First-principles data

| Formula | Symmetry | Case | Method | Electronic density of states near the Fermi level (within about 0.2 eV) [states/eV per atom] |
|---|---|---|---|---|
| (001)-oriented Ni2YZn4 surface | P4_2/mnm, No. 136 | 10.1 Å film | optPBE-vdW | 0.578 |
| Nb4N5 | I4/m | (110) surface, 14.5 Å film | r²SCAN | 0.178 |